## KVO2(SeO4)·3H2O (space group P2_1, No. 4), holes
HSE06 with spin–orbit coupling results
remark: The holes are so heavy that they may hop rather than move in bands, which the calculation assumes
Seebeck coefficient at 300 K (doping 1e+18 per cm³): 778 μV/K
Seebeck coefficient at 300 K (doping 1e+19 per cm³): 580 μV/K
Seebeck coefficient at 300 K (doping 1e+20 per cm³): 380 μV/K
Seebeck coefficient at 300 K (doping 1e+21 per cm³): 176 μV/K

## GeN5NbY2 (space group Cmc2_1, No. 36), electrons
r2SCAN with spin–orbit coupling results
remark: The undoped crystal's own electrons and holes change the coefficient by 10 μV/K or more up to 10¹⁸ per cm³ at 600 K and up to 10¹⁹ at 900 K, and the second set's often at heavier doping and lower temperature too. Those values hang on the gap, and on giving electrons and holes the same relaxation time. r2SCAN usually makes a gap too narrow. HSE06 gives these bands a gap of 1.09 eV
Seebeck coefficient at 300 K (doping 1e+18 per cm³): -427 μV/K
Seebeck coefficient at 300 K (doping 1e+19 per cm³): -235 μV/K
Seebeck coefficient at 300 K (doping 1e+20 per cm³): -85 μV/K
Seebeck coefficient at 300 K (doping 1e+21 per cm³): -19 μV/K

## GaO4V (space group I-4, No. 82), holes
HSE06 with spin–orbit coupling results
remark: The holes are so heavy that they may hop rather than move in bands, which the calculation assumes
Seebeck coefficient at 300 K (doping 1e+18 per cm³): 847 μV/K
Seebeck coefficient at 300 K (doping 1e+19 per cm³): 649 μV/K
Seebeck coefficient at 300 K (doping 1e+20 per cm³): 451 μV/K
Seebeck coefficient at 300 K (doping 1e+21 per cm³): 254 μV/K

## pyrochlore Bi2O7Sn2 (space group Fd-3m, No. 227), electrons
r2SCAN with spin–orbit coupling results
Seebeck coefficient at 300 K (doping 1e+18 per cm³): -398 μV/K
Seebeck coefficient at 300 K (doping 1e+19 per cm³): -208 μV/K
Seebeck coefficient at 300 K (doping 1e+20 per cm³): -67 μV/K
Seebeck coefficient at 300 K (doping 1e+21 per cm³): -69 μV/K

## rocksalt PbPo, holes
HSE06 with spin–orbit coupling results
Seebeck coefficient at 300 K (doping 1e+18 per cm³): 68 μV/K
Seebeck coefficient at 300 K (doping 1e+19 per cm³): 91 μV/K
Seebeck coefficient at 300 K (doping 1e+20 per cm³): 104 μV/K
Seebeck coefficient at 300 K (doping 1e+21 per cm³): 29 μV/K

## O2Te (space group C2/c, No. 15), holes
r2SCAN with spin–orbit coupling results
Seebeck coefficient at 300 K (doping 1e+18 per cm³): 530 μV/K
Seebeck coefficient at 300 K (doping 1e+19 per cm³): 333 μV/K
Seebeck coefficient at 300 K (doping 1e+20 per cm³): 153 μV/K
Seebeck coefficient at 300 K (doping 1e+21 per cm³): 46 μV/K

## CrB-type BV, holes
r2SCAN with spin–orbit coupling results
remark: The undoped crystal's own electrons and holes change the coefficient by 10 μV/K or more up to 10²¹ per cm³ at 300 K, up to 10²¹ at 600 K and up to 10²¹ at 900 K, and the second set's often at heavier doping and lower temperature too. Those values, of which some even have their sign reversed, hang on the overlap, and on giving electrons and holes the same relaxation time. r2SCAN can close a real gap. HSE06 gives these bands no gap
Seebeck coefficient at 300 K (doping 1e+18 per cm³): -19 μV/K
Seebeck coefficient at 300 K (doping 1e+19 per cm³): -19 μV/K
Seebeck coefficient at 300 K (doping 1e+20 per cm³): -19 μV/K
Seebeck coefficient at 300 K (doping 1e+21 per cm³): -21 μV/K

## AuLaO3Sr (space group Cmcm, No. 63), electrons
r2SCAN with spin–orbit coupling results
Seebeck coefficient at 300 K (doping 1e+18 per cm³): -597 μV/K
Seebeck coefficient at 300 K (doping 1e+19 per cm³): -398 μV/K
Seebeck coefficient at 300 K (doping 1e+20 per cm³): -201 μV/K
Seebeck coefficient at 300 K (doping 1e+21 per cm³): -36 μV/K

## Ag2SeO3 (space group P21/c), holes
HSE06 with spin–orbit coupling results
Seebeck coefficient at 300 K (doping 1e+18 per cm³): 734 μV/K
Seebeck coefficient at 300 K (doping 1e+19 per cm³): 535 μV/K
Seebeck coefficient at 300 K (doping 1e+20 per cm³): 338 μV/K
Seebeck coefficient at 300 K (doping 1e+21 per cm³): 148 μV/K

## BaF5Y (space group C2/c, No. 15), holes
HSE06 with spin–orbit coupling results
remark: The holes are so heavy that they may hop rather than move in bands, which the calculation assumes
Seebeck coefficient at 300 K (doping 1e+18 per cm³): 695 μV/K
Seebeck coefficient at 300 K (doping 1e+19 per cm³): 497 μV/K
Seebeck coefficient at 300 K (doping 1e+20 per cm³): 304 μV/K
Seebeck coefficient at 300 K (doping 1e+21 per cm³): 144 μV/K

## Ba3TiO5 (space group I4/mcm), electrons
HSE06 with spin–orbit coupling results
Seebeck coefficient at 300 K (doping 1e+18 per cm³): -588 μV/K
Seebeck coefficient at 300 K (doping 1e+19 per cm³): -393 μV/K
Seebeck coefficient at 300 K (doping 1e+20 per cm³): -220 μV/K
Seebeck coefficient at 300 K (doping 1e+21 per cm³): -79 μV/K

## Al2Ru (space group I4/mmm, No. 139), electrons
r2SCAN with spin–orbit coupling results
remark: The undoped crystal's own electrons and holes change the coefficient by 10 μV/K or more up to 10²⁰ per cm³ at 300 K, up to 10²¹ at 600 K and up to 10²¹ at 900 K, and the second set's often at heavier doping and lower temperature too. Those values, of which some even have their sign reversed, hang on the overlap, and on giving electrons and holes the same relaxation time. HSE06 gives these bands a gap of 0.45 eV
Seebeck coefficient at 300 K (doping 1e+18 per cm³): 41 μV/K
Seebeck coefficient at 300 K (doping 1e+19 per cm³): 32 μV/K
Seebeck coefficient at 300 K (doping 1e+20 per cm³): -49 μV/K
Seebeck coefficient at 300 K (doping 1e+21 per cm³): -98 μV/K

## AsGa3SeTe2 (space group Cm, No. 8), electrons
r2SCAN with spin–orbit coupling results
remark: The undoped crystal's own electrons and holes change the coefficient by 10 μV/K or more up to 10¹⁸ per cm³ at 900 K, and the second set's often at heavier doping and lower temperature too. Those values hang on the gap, and on giving electrons and holes the same relaxation time. r2SCAN usually makes a gap too narrow. HSE06 gives these bands a gap of 1.31 eV
Seebeck coefficient at 300 K (doping 1e+18 per cm³): -293 μV/K
Seebeck coefficient at 300 K (doping 1e+19 per cm³): -168 μV/K
Seebeck coefficient at 300 K (doping 1e+20 per cm³): -80 μV/K
Seebeck coefficient at 300 K (doping 1e+21 per cm³): -25 μV/K

## CsK2O8P2Sc (space group P-3m1, No. 164), electrons
r2SCAN with spin–orbit coupling results
Seebeck coefficient at 300 K (doping 1e+18 per cm³): -558 μV/K
Seebeck coefficient at 300 K (doping 1e+19 per cm³): -361 μV/K
Seebeck coefficient at 300 K (doping 1e+20 per cm³): -177 μV/K
Seebeck coefficient at 300 K (doping 1e+21 per cm³): -60 μV/K

## BaF4Pd (space group I4/mcm, No. 140), holes
r2SCAN with spin–orbit coupling results
remark: The undoped crystal's own electrons and holes change the coefficient by 10 μV/K or more up to 10¹⁸ per cm³ at 900 K, and the second set's often at heavier doping and lower temperature too. Those values hang on the gap, and on giving electrons and holes the same relaxation time. r2SCAN usually makes a gap too narrow. HSE06 gives these bands a gap of 3.75 eV; The holes are so heavy that they may hop rather than move in bands, which the calculation assumes
Seebeck coefficient at 300 K (doping 1e+18 per cm³): 819 μV/K
Seebeck coefficient at 300 K (doping 1e+19 per cm³): 620 μV/K
Seebeck coefficient at 300 K (doping 1e+20 per cm³): 422 μV/K
Seebeck coefficient at 300 K (doping 1e+21 per cm³): 223 μV/K

## Hf2La2O5S2 (space group I4/mmm, No. 139), electrons
HSE06 with spin–orbit coupling results
Seebeck coefficient at 300 K (doping 1e+18 per cm³): -474 μV/K
Seebeck coefficient at 300 K (doping 1e+19 per cm³): -276 μV/K
Seebeck coefficient at 300 K (doping 1e+20 per cm³): -89 μV/K